La2MgSnO6 (P2_1/c, monoclinic) | HSE06 | calculated least direct gap: 6.07 eV | calculated band gap with spin-orbit coupling: 5.81 eV | density: 6.63 g/cm³ | energy above competing phases: 1 meV/atom
TiGeMoO6 (C2/m, monoclinic) | r²SCAN+U | calculated least direct gap: 0.83 eV
LiAlCl4 (P2_1/c, monoclinic) | r²SCAN0 | calculated least direct gap: 8.33 eV | density: 1.98 g/cm³ | energy above competing phases: -28 meV/atom
ordered TiGe1.5Si0.5F9 (P-1, triclinic) | HSE06 | calculated least direct gap: 5.17 eV
YPdRuO5 (Pbam, orthorhombic) | HSE06 | calculated least direct gap: 0.61 eV | density: 6.54 g/cm³
YZrAsS5 (P-1) | r²SCAN+rVV10 | calculated least direct gap: 1.64 eV
Ge3MoO9 (P1) | r2SCAN | calculated least direct gap: 2.77 eV
B3AsO6 (R3, rhombohedral) | HSE06 | calculated least direct gap: 7.02 eV